DFT results

Formula	Space group	Theory	Remark	Formation energy [eV per atom]	experiment
Be5CdTe6	P31m	DFT (PBEsol)	-	-0.33	-
Hf2AgNi3Al2	P-4m2	hybrid DFT (HSE06)	-	-0.47	-
V4IBr7	P3m1	rVV10	not the ground state	-1.05	-
Hf2VN3	Immm	DFT (LDA)	doubtful: it includes the strain energy of another functional's geometry	-1.86	-
Pb3In2O5Se	P4/mmm	revTPSS	doubtful: it includes the strain energy of another functional's geometry	-1.08	-
Sr2MnSnO6	I4/m	r2SCAN+rVV10	-	-2.61	-
Al5As3Sb2	Imm2	DFT (PBEsol)	-	-0.28	-
Ga4BAs3Sb2	R3m	DFT (r2SCAN)	-	-0.09	-
B5N2As3	Imm2	hybrid DFT (HSE06)	-	-0.04	-
Y2SnSe4	C2/m	DFT (r2SCAN)	-	-1.65	-
W3VSi2C6	P3m1	DFT (PBEsol)	-	0.32	-
LaMo2Si2C	P4/mmm	r2SCAN+SOC	-	-0.53	-
Ti5MoAl2C4	P3m1	SevenNet-l3i5 (machine-learned potential)	-	-0.74	-
In4Sn4BiSb3	P-43m	DFT (r2SCAN)	-	0.19	-
Ag2Ga2S3Se	R3m	r2SCAN+D3(BJ)	-	-0.19	-
MnNiPdS6	P312	SCAN+rVV10	not the ground state	-0.51	-
CdAl2Te2Se2	C2	hybrid DFT (HSE06)	-	-0.77	-
Mg3Hg3Se5Te	P3m1	AM05	-	-0.67	-
Lu2AsBi	R-3m	MS-PBEl	-	-1.09	-
ZrVSn	P4/nmm	hybrid DFT (HSE06)	doubtful: it includes the strain energy of another functional's geometry	-0.40	-
CaO	Cmcm	MACE-MPA-0+D3(BJ) (machine-learned potential)	-	-3.15	CaO (NaCl type, Fm-3m): formation enthalpy = -635.5 kJ/mol
Mg3ZrPt4	Im-3m	MS-PBEl	doubtful: it includes the strain energy of another functional's geometry	-0.87	-
CaAg2SiS4	I222	DFT (r2SCAN)	-	-0.97	-
Sc2Mn3Ir	R-3m	mBEEF	doubtful: it includes the strain energy of another functional's geometry	-0.22	-